Simulation summary

Compound & Symmetry & Method & Smallest principal plasma frequency ħω_p [eV] & Ratio of the second-largest to the largest principal plasma energy & Flat-surface absorptance averaged over the solar spectrum [%] & T$_{vis}$ (daylight, 10 nm thick film) [%] & Plasmonic FOM (−Re ε/Im ε) at 633 nm & Power reflection coefficient at 633 nm [%] \\
\hline
K$_3$W$_2$O$_7$ & #139 & r2SCAN+rVV10 & 0.49 & 1 & 64 & 98 & 0.00 & 5 \\
Ba$_3$Bi$_4$O$_{12}$ & #229 & DFT-r2SCAN & 3.12 & 1 & 61 & 84 & 0.00 & 7 \\
Y$_2$BiTe$_4$ & #74 & r2SCAN+rVV10 & 3.38 & 0.99 & 52 & 50 & 0.00 & 29 \\
Cd$_2$B$_9$N$_9$ & #174 & DFT-r2SCAN & 0.01 & 1 & 62 & 70 & 0.00 & 26 \\